First-principles data

Within r2SCAN meta-GGA, B6Co20V3 (Fm-3m, No. 225) is found to have a field gradient Vzz (B) of 0.34 ×10²¹ V/m², a field gradient's asymmetry (B) of 0.00, a quadrupole coupling size (B) of 0.335 MHz and a highest NQR line (B) of 0.167 MHz. Within r2SCAN meta-GGA, ScCo2RhB (P4/mmm) is found to have a field gradient Vzz (Sc) of 1.24 ×10²¹ V/m², a field gradient's asymmetry (Sc) of 0.00, a quadrupole coupling size (Sc) of 6.58 MHz, a highest NQR line (Sc) of 1.41 MHz, a field gradient Vzz (Co) of -7.11 ×10²¹ V/m² and a field gradient's asymmetry (Co) of 0.05. AlB4Cr (Immm, No. 71) was studied in r2SCAN meta-GGA, where its field gradient Vzz (Cr) equals -3.42 ×10²¹ V/m², its field gradient's asymmetry (Cr) equals 0.48, its quadrupole coupling size (Cr) equals 12.4 MHz, its highest NQR line (Cr) equals 6.44 MHz, its field gradient Vzz (Al) equals 0.51 ×10²¹ V/m² and its field gradient's asymmetry (Al) equals 0.00. Br5SnTl (C2/c, No. 15) was studied in r2SCAN+rVV10, where its field gradient Vzz (Tl) equals -7.73 ×10²¹ V/m², its field gradient's asymmetry (Tl) equals 0.56, its field gradient Vzz (Sn) equals 15.3 ×10²¹ V/m² and its field gradient's asymmetry (Sn) equals 0.36. CrFeMn (P3m1, No. 156) was studied in r2SCAN meta-GGA, where its field gradient Vzz (Cr) equals 0.13 ×10²¹ V/m², its field gradient's asymmetry (Cr) equals 0.00, its quadrupole coupling size (Cr) equals 0.483 MHz, its highest NQR line (Cr) equals 0.241 MHz, its field gradient Vzz (Mn) equals -0.63 ×10²¹ V/m² and its field gradient's asymmetry (Mn) equals 0.00. Al3Hf3NiRh2 (P-62m, No. 189) was studied in r2SCAN meta-GGA, where its field gradient Vzz (Hf) equals 13.5 ×10²¹ V/m², its field gradient's asymmetry (Hf) equals 0.18, its quadrupole coupling size (Hf) equals 1096 MHz, its highest NQR line (Hf) equals 234 MHz, its field gradient Vzz (Ni) equals 3.56 ×10²¹ V/m² and its field gradient's asymmetry (Ni) equals 0.00. AsSc4SiTe2 (P2/m, No. 10) was studied in r2SCAN meta-GGA, where its field gradient Vzz (Si) equals -0.29 ×10²¹ V/m², its field gradient's asymmetry (Si) equals 0.82, its field gradient Vzz (As) equals 0.15 ×10²¹ V/m², its field gradient's asymmetry (As) equals 0.58, its quadrupole coupling size (As) equals 1.16 MHz and its highest NQR line (As) equals 0.610 MHz. Au3Bi2Ga2 (C2/m, No. 12) was studied in r2SCAN meta-GGA, where its field gradient Vzz (Ga) equals -7.97 ×10²¹ V/m², its field gradient's asymmetry (Ga) equals 0.35, its quadrupole coupling size (Ga) equals 33.0 MHz, its highest NQR line (Ga) equals 16.8 MHz, its field gradient Vzz (Bi) equals 22.4 ×10²¹ V/m² and its field gradient's asymmetry (Bi) equals 0.62. AgNiRuF6 (P-31c) was studied in r2SCAN+U, where its field gradient Vzz (Ru) equals 18.2 ×10²¹ V/m², its field gradient's asymmetry (Ru) equals 0.00, its quadrupole coupling size (Ru) equals 202 MHz, its highest NQR line (Ru) equals 60.6 MHz, its field gradient Vzz (F) equals -10.3 ×10²¹ V/m² and its field gradient's asymmetry (F) equals 0.86. PtTaTi2 (Ama2, No. 40) was studied in r2SCAN meta-GGA, where its field gradient Vzz (Ta) equals 28.4 ×10²¹ V/m², its field gradient's asymmetry (Ta) equals 0.08, its quadrupole coupling size (Ta) equals 2180 MHz and its highest NQR line (Ta) equals 467 MHz. CN2OZr6 (R3, No. 146) was studied in r2SCAN meta-GGA, where its field gradient Vzz (C) equals -0.06 ×10²¹ V/m², its field gradient's asymmetry (C) equals 0.00, its field gradient Vzz (O) equals -1.22 ×10²¹ V/m², its field gradient's asymmetry (O) equals 0.00, its quadrupole coupling size (O) equals 0.754 MHz and its highest NQR line (O) equals 0.226 MHz. Within r2SCAN meta-GGA, KO4PPb (Pnma, No. 62) is found to have a field gradient Vzz (P) of -0.50 ×10²¹ V/m² and a field gradient's asymmetry (P) of 0.71.